Simulation summary

1. Fe4AlSi3 in R-3m: r2SCAN meta-GGA formation energy from the elements -0.30 eV atom⁻¹
2. copper vanadium fluoride CuVF4 in P2_1/c: r2SCAN meta-GGA formation energy from the elements -2.54 eV atom⁻¹
3. calcium gold oxide CaAu2O4 in I4_1/a: r2SCAN meta-GGA formation energy from the elements -1.24 eV atom⁻¹
4. intermetallic CoCu3 in P-6m2: r2SCAN meta-GGA formation energy from the elements 0.08 eV atom⁻¹
5. C2Ca3Si2 in Cmcm: HSE06 hybrid DFT formation energy from the elements -0.31 eV atom⁻¹
6. nitrosyl fluoride in Pnma: r2SCAN+rVV10 formation energy from the elements -0.50 eV atom⁻¹
7. Hf2N3Nb3O9Ti in P2_1: HSE06 hybrid DFT formation energy from the elements -2.56 eV atom⁻¹
8. TiV2O7 in R-3: r2SCAN+U formation energy from the elements -2.61 eV atom⁻¹
9. ordered Ga0.5Al0.5Bi in I-42d: DFT-LDA formation energy from the elements 0.07 eV atom⁻¹
10. monoclinic tantalum trisulfide: vdW-DF3-opt2 formation energy from the elements -0.92 eV atom⁻¹
11. CaTiSiO5 in C2/c: PBE0 formation energy from the elements -3.20 eV atom⁻¹; vs experiment: CaTiSiO5 (sphene): formation enthalpy -2603 kJ/mol (298.15 K)
12. O7Te3 in C2/c: HSE06+D3 formation energy from the elements -0.82 eV atom⁻¹